Simulation summary

a fit to the RPA's screening (on r²SCAN's bands) gives MgHg3S4 (magnesium mercury sulfide) (I-42m, #121) an inverse screening length μ of 1.20 Å⁻¹.